Relaxed structures from a DFT study of these cases:
- an O vacancy with added 2 H near the interface of monoclinic HfO2(001) on amorphous SiO2
- an O vacancy near the interface of monoclinic HfO2(001) on amorphous SiO2

They can include metastable forms and reference structures, such as a clean host or a free molecule. Learned potentials proposed many of the starting structures, and made any amorphous part.

A periodic cell (H2Hf50O177Si39, charge -2), relaxed in r2SCAN:
268
Lattice="11.4649 0 0 0.1224 11.5557 0 0 0 26.6217" pbc="T T T"
O 0.525 4.077 0.049
O 10.487 1.83 0.104
O 2.861 8.642 0.079
O 7.936 8.836 0.121
O 3.439 11.317 0.057
O 1.147 6.727 0.184
O 6.169 4.173 0.295
O 2.761 2.296 0.494
O 9.646 5.295 0.519
O 0.571 9.311 0.509
O 7.429 0.251 0.622
O 5.441 7.048 0.735
Hf 5.648 11.404 0.75
Hf 3.539 6.795 0.974
Hf 9.985 9.017 1.001
Hf 0.771 2.228 1.233
Hf 7.769 4.483 1.254
Hf 9.101 0.778 1.414
Hf 4.742 3.204 1.401
Hf 2.405 10.102 1.547
Hf 0.134 5.581 1.595
O 3.628 4.906 1.739
Hf 6.822 7.975 1.698
O 1.182 0.31 1.751
O 8.316 2.679 1.806
O 5.901 9.734 1.919
O 10.625 7.349 1.993
O 5.483 1.449 2.356
O 7.748 6.166 2.445
O 10.125 10.684 2.389
O 0.919 3.769 2.54
O 3.297 8.365 2.552
O 10.809 1.742 2.737
O 8.616 8.661 2.742
O 3.897 10.983 2.698
O 6.303 4.011 2.819
O 1.697 6.274 2.796
O 3.558 2.865 3.219
O 10.331 5.11 3.22
O 8.126 0.545 3.281
O 1.257 9.743 3.259
O 5.876 7.566 3.488
Hf 0.207 0.003 3.66
Hf 7.143 2.29 3.715
Hf 2.63 4.619 3.708
Hf 9.492 6.967 3.734
Hf 4.848 9.359 3.771
Hf 3.974 1.045 4.032
Hf 1.778 7.936 4.136
Hf 8.655 10.299 4.141
Hf 10.864 3.35 4.169
Hf 6.335 5.688 4.192
O 1.928 0.811 4.367
O 8.864 3.022 4.505
O 4.335 5.375 4.475
O 6.659 9.997 4.494
O 11.23 7.543 4.555
O 5.855 1.321 5.031
O 10.555 10.552 5.031
O 1.32 3.64 5.09
O 8.252 5.88 5.069
O 3.65 8.23 5.14
O 11.15 1.473 5.332
O 4.302 10.771 5.265
O 6.609 3.772 5.383
O 2.078 6.073 5.401
O 8.957 8.384 5.411
O 3.584 2.043 5.896
O 1.363 8.965 5.893
O 8.285 11.323 5.928
O 10.512 4.377 5.96
O 5.987 6.595 6.044
Hf 1.589 1.726 6.29
Hf 6.248 10.935 6.349
Hf 8.483 4.061 6.356
Hf 3.945 6.36 6.386
Hf 10.872 8.606 6.361
Hf 9.899 0.421 6.717
Hf 5.312 2.74 6.723
H 5.81 9.068 6.655
Hf 3.141 9.659 6.728
Hf 0.797 5.055 6.792
Hf 7.738 7.321 6.875
O 2.053 11.422 6.987
O 8.987 2.254 7.139
O 4.383 4.539 7.143
O 11.354 6.84 7.231
O 10.86 10.273 7.618
O 6.224 1.113 7.67
O 1.666 3.338 7.706
O 8.625 5.624 7.794
O 3.984 7.943 7.768
O 4.544 10.671 7.895
O 0.097 1.296 7.957
O 7.019 3.652 7.99
O 2.457 5.906 8.032
H 6.904 10.344 7.999
O 9.419 8.144 8.073
O 8.857 0.111 8.546
O 4.266 2.434 8.542
O 1.975 9.288 8.468
O 11.186 4.696 8.629
O 6.607 6.975 8.632
Hf 5.842 8.921 8.644
Hf 7.907 1.891 8.905
Hf 1.086 11.091 8.862
Hf 3.337 4.205 8.979
Hf 10.283 6.502 9.102
Hf 4.728 0.584 9.287
Hf 9.319 9.826 9.341
Hf 0.174 2.88 9.378
Hf 7.12 5.223 9.433
Hf 2.555 7.579 9.433
O 2.691 0.266 9.669
O 9.649 2.452 9.887
O 5.109 4.878 9.877
O 0.569 7.106 9.922
O 7.46 9.305 9.919
O 11.225 10.115 10.178
O 6.625 0.852 10.256
O 2.033 3.169 10.307
O 8.987 5.377 10.421
O 4.417 7.723 10.43
O 0.458 0.987 10.548
O 7.342 3.304 10.542
O 5.209 10.28 10.469
O 2.832 5.59 10.624
O 9.731 7.875 10.783
O 4.327 1.624 11.085
O 2.117 8.896 11.064
O 8.96 10.971 11.133
O 11.276 3.878 11.278
Hf 2.325 1.198 11.52
O 6.741 6.161 11.531
Hf 9.23 3.644 11.591
Hf 4.726 5.98 11.585
Hf 7.079 10.405 11.622
Hf 0.141 8.273 11.692
Hf 6.146 2.192 11.787
Hf 3.892 9.474 11.815
Hf 10.745 11.539 11.805
Hf 1.585 4.597 12.022
Hf 8.445 7.05 12.397
O 3.05 11.14 12.354
O 5.033 3.837 12.509
O 1.49 6.92 12.554
O 7.645 8.802 12.555
O 11.034 9.858 12.709
O 9.654 1.637 12.817
O 2.548 2.894 12.847
O 7.205 0.666 12.897
O 4.009 7.806 13.039
O 0.7 0.663 13.143
O 7.633 3.076 13.053
O 9.405 4.937 13.112
O 5.466 10.474 13.086
O 3.33 5.447 13.249
O 10.518 7.099 13.227
Si 4.012 3.078 13.53
O 4.77 1.568 13.634
Si 8.256 1.699 13.642
Si 2.739 6.928 13.575
O 0.537 4.82 13.677
Si 10.634 5.601 13.95
Si 5.028 0.013 14.229
O 1.593 9.815 14.274
O 8.103 6.868 14.403
Si 0.822 11.279 14.442
O 3.872 3.52 15.042
O 2.289 7.391 15.076
O 3.933 10.995 15.094
O 10.781 11.026 15.057
O 8.193 1.671 15.276
O 6.131 0.21 15.396
Si 1.593 8.783 15.532
O 10.449 5.386 15.562
O 8.938 9.116 15.578
O 1.516 0.401 15.704
Si 8.235 7.647 15.778
O 11.506 8.633 15.953
Si 10.341 9.775 15.995
Si 6.878 1.365 16.217
Si 2.888 11.101 16.296
O 5.975 2.714 16.431
O 6.771 7.829 16.432
Si 4.588 3.569 16.466
O 2.416 9.585 16.698
O 4.776 5.143 16.779
O 9.047 6.907 17.012
Si 10.274 5.864 17.085
O 3.51 2.963 17.503
O 10.238 10.343 17.496
O 3.399 0.304 17.57
O 0.165 6.587 17.605
O 7.202 0.776 17.697
O 4.568 7.701 17.663
Si 6.079 8.31 17.785
Si 4.206 6.135 17.926
O 6.307 9.899 17.87
O 2.629 5.971 18.141
O 10.032 4.697 18.238
Si 3.068 1.681 18.359
O 1.492 1.704 18.699
Si 7.028 11.081 18.706
Si 1.22 6.375 18.795
Si 10.064 10.586 19.063
O 6.645 7.706 19.199
O 4.985 5.654 19.26
O 8.464 10.68 19.37
O 10.73 0.378 19.47
O 1.377 7.729 19.647
O 3.971 1.732 19.685
Si 10.718 4.396 19.705
O 0.664 5.196 19.755
Si 0.381 1.474 19.857
O 10.762 9.379 19.9
O 5.948 11.388 19.872
O 11.02 2.845 20.003
Si 6.14 6.438 20.064
O 7.387 5.464 20.329
Si 0.742 8.931 20.493
O 1.821 10.153 20.453
Si 4.822 0.798 20.682
O 9.797 4.875 20.953
O 1.186 1.022 21.213
O 5.841 1.734 21.501
O 5.457 6.831 21.491
O 3.682 0.007 21.562
Si 8.326 5.032 21.572
Si 2.198 11.257 21.597
O 5.214 4.205 21.985
O 0.554 8.495 22.044
O 7.743 3.611 22.161
Si 6.24 3.014 22.383
Si 5.023 5.707 22.578
O 8.284 6.217 22.698
O 1.711 10.619 23.025
O 3.531 5.841 23.113
Si 0.733 9.343 23.413
O 6.053 2.477 23.904
O 5.999 5.829 23.86
O 10.753 9.824 23.927
Si 7.383 6.619 24.012
O 10.101 0.701 24.329
O 7.083 8.176 24.274
O 11.218 2.981 24.414
O 1.698 4.665 24.353
O 8.255 10.406 24.502
O 3.525 1.443 24.578
Si 3.202 5.18 24.573
O 1.317 8.411 24.59
O 10.703 5.5 24.748
Si 9.784 10.762 24.807
Si 4.802 2.436 24.915
O 4.143 3.901 24.916
Si 0.32 4.353 25.068
Si 11.077 1.604 25.207
O 8.145 6.028 25.311
Si 7.249 9.421 25.329
O 1.116 1.047 25.628
O 3.429 6.228 25.716
O 5.918 10.199 25.75
Si 9.69 6.221 25.782
Si 2.744 1.091 25.965
O 10.133 7.735 25.989
Si 1.359 8.214 26.195
O 5.209 1.842 26.378
O 9.963 10.757 26.416

A periodic cell (H2Hf50O177Si39, charge +2), relaxed in r2SCAN:
268
Lattice="11.4649 0 0 0.1224 11.5557 0 0 0 26.6217" pbc="T T T"
O 0.521 4.075 0.039
O 10.463 1.838 0.093
O 2.868 8.637 0.094
O 7.926 8.825 0.14
O 3.42 11.311 0.078
O 1.164 6.731 0.195
O 6.12 4.146 0.286
O 2.765 2.282 0.507
O 9.648 5.285 0.541
O 0.575 9.306 0.502
O 7.428 0.242 0.647
Hf 5.655 11.391 0.678
O 5.443 6.996 0.82
Hf 3.521 6.771 0.932
Hf 9.988 9.011 0.965
Hf 0.76 2.233 1.194
Hf 7.742 4.487 1.191
Hf 4.688 3.179 1.346
Hf 9.116 0.77 1.384
Hf 2.389 10.104 1.528
Hf 0.125 5.579 1.559
O 3.585 4.89 1.747
Hf 6.824 7.985 1.695
O 1.166 0.313 1.77
O 8.275 2.681 1.802
O 5.87 9.726 1.935
O 10.621 7.35 2.003
O 5.461 1.462 2.374
O 10.114 10.686 2.411
O 0.899 3.773 2.533
O 7.738 6.143 2.457
O 3.288 8.367 2.578
O 10.792 1.752 2.731
O 6.273 4.028 2.8
O 1.672 6.284 2.81
O 8.608 8.659 2.755
O 3.856 10.975 2.755
O 3.526 2.857 3.219
O 10.329 5.122 3.244
O 8.123 0.544 3.309
O 1.235 9.746 3.268
Hf 0.196 0.012 3.64
Hf 7.137 2.287 3.641
O 5.91 7.569 3.572
Hf 2.609 4.617 3.671
Hf 9.501 6.963 3.701
Hf 4.827 9.348 3.741
Hf 3.946 1.06 4.003
Hf 10.856 3.349 4.135
Hf 6.304 5.643 4.105
Hf 1.759 7.95 4.093
Hf 8.666 10.29 4.108
O 1.926 0.799 4.4
O 8.832 3.052 4.489
O 4.295 5.422 4.497
O 6.65 9.982 4.534
O 11.218 7.594 4.553
O 5.872 1.287 5.049
O 1.296 3.639 5.096
O 8.175 5.951 5.134
O 10.539 10.555 5.055
O 3.654 8.227 5.175
O 11.14 1.473 5.336
O 4.348 10.737 5.324
O 6.568 3.802 5.38
O 1.986 6.09 5.408
O 8.956 8.391 5.411
O 3.6 2.068 5.893
O 1.388 8.977 5.918
O 10.475 4.377 5.957
O 8.269 11.238 5.989
O 5.953 6.474 6.186
Hf 6.253 11.085 6.238
Hf 1.587 1.75 6.278
Hf 8.479 4.025 6.332
Hf 10.886 8.638 6.34
Hf 3.751 6.396 6.376
Hf 9.915 0.414 6.722
Hf 5.295 2.777 6.728
H 5.919 5.654 6.726
Hf 3.115 9.67 6.745
Hf 0.727 5.048 6.795
Hf 7.863 7.311 6.829
O 2.175 11.461 7.043
O 8.95 2.222 7.111
H 6.722 9.012 7.07
O 4.411 4.607 7.152
O 11.299 6.866 7.238
O 6.209 1.096 7.658
O 1.66 3.365 7.706
O 10.898 10.273 7.656
O 8.617 5.648 7.762
O 4.026 7.956 7.765
O 0.111 1.293 7.94
O 4.934 10.467 7.873
O 7.026 3.669 7.993
O 2.424 5.934 8.029
O 9.337 8.202 8.031
O 8.866 0.11 8.544
O 4.275 2.455 8.539
O 2.042 9.312 8.513
O 11.162 4.713 8.636
O 6.715 7.053 8.656
Hf 7.928 1.891 8.916
Hf 1.106 11.129 8.887
Hf 3.326 4.231 8.996
Hf 5.651 8.769 8.993
Hf 10.259 6.519 9.108
Hf 4.722 0.608 9.289
Hf 0.178 2.894 9.388
Hf 9.407 9.849 9.375
Hf 7.116 5.211 9.495
Hf 2.501 7.572 9.493
O 7.386 9.58 9.623
O 2.737 0.251 9.652
O 9.65 2.459 9.859
O 5.108 4.899 9.872
O 0.551 7.1 9.936
O 6.608 0.845 10.245
O 11.293 10.141 10.211
O 2.046 3.188 10.301
O 8.991 5.39 10.414
O 4.464 7.739 10.397
O 0.483 1 10.539
O 7.349 3.3 10.544
O 5.133 10.234 10.502
O 2.852 5.617 10.645
O 9.713 7.938 10.716
O 4.339 1.619 11.054
O 2.138 8.834 11.124
O 8.983 10.938 11.133
O 11.272 3.856 11.27
Hf 2.331 1.213 11.537
O 6.729 6.093 11.521
Hf 9.237 3.615 11.622
Hf 7.063 10.475 11.583
Hf 4.719 5.894 11.678
Hf 0.13 8.251 11.742
Hf 6.146 2.193 11.814
Hf 10.772 11.537 11.845
Hf 3.885 9.468 11.936
Hf 1.565 4.594 12.065
O 7.487 8.737 12.276
O 3.05 11.145 12.342
Hf 8.425 7.03 12.397
O 5.016 3.849 12.504
O 1.481 6.869 12.585
O 10.994 9.831 12.713
O 9.652 1.659 12.789
O 2.555 2.883 12.846
O 7.235 0.661 12.867
O 4.029 7.684 13.001
O 0.726 0.654 13.127
O 7.622 3.064 13.058
O 9.356 4.941 13.102
O 5.485 10.507 13.078
O 10.496 7.066 13.164
O 3.292 5.38 13.298
O 4.793 1.581 13.595
Si 4.006 3.084 13.568
Si 2.728 6.879 13.618
Si 8.267 1.695 13.663
O 0.475 4.773 13.668
Si 10.591 5.585 13.963
Si 5.055 0.035 14.255
O 1.614 9.827 14.254
O 8.09 6.975 14.351
Si 0.867 11.305 14.468
O 10.815 11.063 15.036
O 3.877 3.483 15.077
O 2.306 7.416 15.081
O 3.952 10.995 15.076
O 8.225 1.667 15.279
O 6.166 0.247 15.387
Si 1.604 8.812 15.543
O 8.954 9.172 15.513
O 10.408 5.406 15.554
O 1.573 0.437 15.693
Si 8.242 7.716 15.771
O 11.511 8.666 15.923
Si 10.35 9.817 15.989
Si 6.906 1.388 16.251
Si 2.932 11.128 16.315
O 6.016 2.746 16.412
O 6.778 7.868 16.405
Si 4.62 3.588 16.503
O 2.431 9.617 16.692
O 4.79 5.171 16.75
O 9.076 6.973 16.971
Si 10.278 5.901 17.095
O 10.235 10.372 17.481
O 3.467 0.339 17.557
O 3.563 2.986 17.551
O 0.197 6.596 17.562
O 7.207 0.791 17.716
O 4.587 7.717 17.651
Si 6.096 8.326 17.785
Si 4.227 6.152 17.922
O 6.332 9.914 17.855
O 2.65 5.985 18.123
O 10.018 4.748 18.242
Si 3.105 1.694 18.391
O 1.526 1.685 18.692
Si 7.039 11.082 18.725
Si 1.239 6.387 18.777
Si 10.076 10.599 19.063
O 5.022 5.656 19.24
O 6.676 7.706 19.182
O 8.479 10.688 19.373
O 10.752 0.383 19.461
O 1.389 7.741 19.627
O 3.994 1.724 19.719
Si 10.731 4.409 19.698
O 0.673 5.212 19.731
Si 0.401 1.481 19.848
O 10.773 9.378 19.874
O 5.949 11.363 19.882
O 11.042 2.856 19.96
Si 6.172 6.439 20.053
O 7.419 5.473 20.345
Si 0.749 8.936 20.478
O 1.826 10.158 20.46
Si 4.834 0.771 20.707
O 9.826 4.865 20.966
O 1.195 1.035 21.214
O 5.868 1.688 21.534
O 5.48 6.816 21.485
Si 8.353 5.01 21.577
Si 2.199 11.264 21.598
O 3.809 11.553 21.59
O 5.23 4.175 21.969
O 0.544 8.5 22.035
O 7.764 3.59 22.162
Si 6.264 2.991 22.37
Si 5.037 5.679 22.547
O 8.312 6.165 22.746
O 1.696 10.632 23.036
O 3.544 5.801 23.095
Si 0.739 9.341 23.396
O 6.059 2.485 23.913
O 5.985 5.79 23.862
Si 7.374 6.56 24.019
O 10.768 9.795 23.978
O 10.093 0.689 24.328
O 7.096 8.124 24.298
O 11.222 2.978 24.4
O 1.695 4.692 24.361
Si 3.215 5.162 24.55
O 8.256 10.386 24.52
O 3.517 1.414 24.574
O 1.334 8.401 24.58
O 10.683 5.49 24.756
Si 9.786 10.751 24.801
Si 4.797 2.415 24.888
O 4.108 3.865 24.97
Si 0.316 4.353 25.044
Si 11.063 1.607 25.186
Si 7.256 9.381 25.31
O 8.106 5.984 25.369
O 1.099 1.073 25.675
O 3.46 6.214 25.703
Si 9.665 6.196 25.781
O 5.921 10.159 25.753
Si 2.738 1.082 25.955
O 10.114 7.709 26.012
Si 1.37 8.214 26.172
O 5.199 1.798 26.366
O 9.948 10.767 26.432

A periodic cell (H2Hf50O177Si39), relaxed in r2SCAN:
268
Lattice="11.4649 0 0 0.1224 11.5557 0 0 0 26.6217" pbc="T T T"
O 0.518 4.073 0.036
O 10.472 1.83 0.093
O 2.861 8.637 0.077
O 7.925 8.836 0.112
O 3.43 11.313 0.076
O 1.152 6.726 0.184
O 6.13 4.158 0.293
O 2.759 2.288 0.498
O 9.634 5.288 0.525
O 0.57 9.306 0.501
O 7.432 0.249 0.622
O 5.438 7.025 0.741
Hf 5.657 11.402 0.699
Hf 3.529 6.779 0.941
Hf 9.979 9.018 0.969
Hf 0.762 2.225 1.209
Hf 7.741 4.486 1.228
Hf 9.104 0.785 1.398
Hf 4.705 3.186 1.376
Hf 2.395 10.094 1.539
Hf 0.12 5.575 1.564
O 3.594 4.894 1.738
Hf 6.809 7.983 1.675
O 1.171 0.309 1.762
O 8.291 2.685 1.801
O 5.871 9.735 1.913
O 10.617 7.348 1.984
O 5.46 1.444 2.353
O 7.732 6.16 2.449
O 10.11 10.69 2.389
O 0.896 3.767 2.529
O 3.277 8.357 2.554
O 10.794 1.746 2.731
O 8.603 8.666 2.722
O 6.277 4.02 2.816
O 1.665 6.269 2.796
O 3.857 10.964 2.754
O 3.528 2.848 3.22
O 10.315 5.11 3.219
O 8.122 0.557 3.295
O 1.229 9.736 3.258
O 5.868 7.566 3.488
Hf 0.194 0.002 3.644
Hf 7.12 2.293 3.686
Hf 2.597 4.606 3.678
Hf 9.483 6.963 3.686
Hf 4.838 9.352 3.757
Hf 3.966 1.043 4.027
Hf 10.838 3.349 4.147
Hf 1.749 7.932 4.101
Hf 8.637 10.3 4.103
Hf 6.3 5.681 4.166
O 1.919 0.792 4.388
O 8.834 3.044 4.505
O 4.301 5.38 4.464
O 11.203 7.555 4.545
O 6.653 9.985 4.505
O 5.844 1.336 5.022
O 10.53 10.543 5.036
O 1.283 3.631 5.09
O 8.211 5.926 5.101
O 3.623 8.227 5.136
O 11.128 1.462 5.328
O 4.354 10.728 5.325
O 6.591 3.798 5.392
O 2.026 6.067 5.388
O 8.929 8.386 5.37
O 3.57 2.051 5.899
O 1.343 8.946 5.9
O 10.474 4.387 5.96
O 8.27 11.248 5.972
O 5.945 6.603 6.051
Hf 1.572 1.725 6.274
Hf 3.877 6.363 6.333
Hf 10.848 8.617 6.33
Hf 8.465 4.048 6.35
Hf 6.28 10.92 6.379
Hf 9.905 0.397 6.71
Hf 5.291 2.755 6.697
Hf 7.715 7.354 6.723
Hf 3.109 9.64 6.711
Hf 0.757 5.055 6.78
O 2.076 11.416 6.992
O 8.959 2.219 7.111
O 4.375 4.569 7.136
O 11.285 6.853 7.23
O 6.183 1.115 7.645
O 10.871 10.25 7.633
O 1.645 3.354 7.7
O 8.513 5.684 7.801
O 4.039 7.921 7.775
O 0.094 1.286 7.944
O 4.605 10.554 7.894
O 7.037 3.625 8.008
O 2.424 5.925 8.016
O 9.286 8.179 8.034
H 6.865 10.414 8.123
H 5.626 6.687 8.319
O 4.271 2.459 8.536
O 2.005 9.281 8.483
O 8.864 0.082 8.551
O 11.139 4.698 8.619
O 6.498 6.997 8.614
Hf 7.923 1.853 8.898
Hf 5.738 9.021 8.855
Hf 1.097 11.097 8.858
Hf 3.326 4.222 8.961
Hf 10.252 6.514 9.078
Hf 4.739 0.607 9.264
Hf 0.169 2.884 9.366
Hf 2.532 7.566 9.442
Hf 9.359 9.812 9.371
Hf 7.172 5.111 9.485
O 2.711 0.27 9.634
O 5.129 4.945 9.825
O 9.643 2.442 9.868
O 0.554 7.092 9.909
O 7.456 9.241 9.926
O 11.246 10.111 10.18
O 6.631 0.849 10.25
O 2.033 3.187 10.288
O 9.01 5.344 10.408
O 4.451 7.784 10.397
O 0.468 0.981 10.534
O 7.345 3.303 10.548
O 5.191 10.31 10.494
O 2.865 5.607 10.622
O 9.728 7.876 10.753
O 4.335 1.626 11.047
O 2.119 8.855 11.089
O 8.967 10.947 11.134
O 11.282 3.843 11.274
Hf 2.331 1.209 11.501
O 6.758 6.147 11.511
Hf 9.256 3.598 11.62
Hf 4.74 5.965 11.606
Hf 0.14 8.236 11.705
Hf 7.098 10.392 11.658
Hf 6.145 2.16 11.8
Hf 10.768 11.521 11.818
Hf 3.877 9.467 11.855
Hf 1.585 4.593 12.025
O 3.046 11.145 12.319
Hf 8.449 7.032 12.433
O 5.041 3.852 12.464
O 1.496 6.871 12.555
O 7.645 8.79 12.569
O 11.024 9.823 12.694
O 9.658 1.633 12.8
O 2.566 2.891 12.825
O 7.228 0.636 12.894
O 7.632 3.046 13.049
O 4.024 7.74 12.999
O 0.709 0.647 13.134
O 9.4 4.918 13.108
O 5.464 10.482 13.088
O 10.52 7.065 13.207
O 3.334 5.406 13.258
Si 4.025 3.106 13.52
O 4.805 1.589 13.584
Si 2.744 6.891 13.584
Si 8.267 1.678 13.654
O 0.525 4.781 13.666
Si 10.631 5.571 13.961
Si 5.039 0.037 14.232
O 1.607 9.816 14.257
O 8.11 6.855 14.406
Si 0.834 11.28 14.454
O 3.897 3.499 15.038
O 10.783 11.016 15.028
O 2.309 7.397 15.062
O 3.913 11.056 15.061
O 8.215 1.654 15.278
O 6.138 0.231 15.389
Si 1.616 8.792 15.529
O 8.962 9.096 15.547
O 10.446 5.369 15.561
O 1.507 0.401 15.718
Si 8.249 7.64 15.789
O 11.531 8.641 15.947
Si 10.351 9.772 15.989
Si 6.894 1.372 16.232
Si 2.901 11.123 16.301
O 6.007 2.732 16.418
O 6.785 7.825 16.427
Si 4.613 3.577 16.471
O 4.783 5.157 16.75
O 2.456 9.592 16.676
O 9.07 6.902 17.007
Si 10.291 5.852 17.095
O 3.542 2.97 17.508
O 10.234 10.345 17.48
O 3.425 0.32 17.563
O 0.196 6.565 17.58
O 7.207 0.778 17.702
O 4.584 7.703 17.659
Si 6.096 8.309 17.787
Si 4.227 6.135 17.921
O 6.333 9.897 17.855
O 2.652 5.965 18.141
O 10.041 4.695 18.247
Si 3.092 1.691 18.37
O 1.517 1.709 18.698
Si 7.041 11.074 18.712
Si 1.239 6.367 18.789
Si 10.077 10.589 19.055
O 5.025 5.638 19.236
O 6.668 7.702 19.195
O 10.754 0.378 19.446
O 8.48 10.684 19.368
O 1.385 7.729 19.628
O 3.996 1.73 19.692
Si 10.734 4.391 19.715
O 0.678 5.195 19.752
Si 0.399 1.472 19.852
O 10.776 9.377 19.881
O 5.952 11.367 19.869
O 11.038 2.841 20.003
Si 6.165 6.428 20.055
O 7.414 5.462 20.335
O 1.835 10.145 20.45
Si 0.753 8.927 20.48
Si 4.836 0.782 20.687
O 9.819 4.866 20.967
O 1.197 1.015 21.21
O 5.866 1.706 21.508
O 5.466 6.813 21.477
O 3.692 -0.001 21.567
Si 8.345 5.017 21.578
Si 2.208 11.249 21.592
O 5.223 4.183 21.97
O 0.554 8.489 22.032
O 7.756 3.597 22.165
Si 6.254 2.998 22.373
Si 5.027 5.686 22.555
O 8.296 6.191 22.72
O 1.713 10.614 23.024
O 3.532 5.816 23.09
Si 0.738 9.335 23.398
O 6.05 2.474 23.902
O 5.987 5.808 23.853
O 10.761 9.808 23.935
Si 7.371 6.592 24.009
O 10.101 0.692 24.318
O 1.684 4.683 24.343
O 7.081 8.154 24.269
O 11.221 2.973 24.401
Si 3.199 5.169 24.548
O 8.256 10.396 24.492
O 3.516 1.42 24.575
O 1.32 8.399 24.58
O 10.678 5.487 24.747
Si 9.786 10.754 24.791
Si 4.792 2.422 24.894
O 4.115 3.879 24.925
Si 0.311 4.35 25.049
Si 11.07 1.6 25.193
O 8.114 6.013 25.336
Si 7.249 9.406 25.302
O 1.106 1.054 25.654
O 3.434 6.216 25.698
O 5.919 10.19 25.731
Si 9.666 6.207 25.776
Si 2.74 1.082 25.962
O 10.118 7.719 25.992
Si 1.361 8.212 26.179
O 5.198 1.821 26.365
O 9.956 10.758 26.409
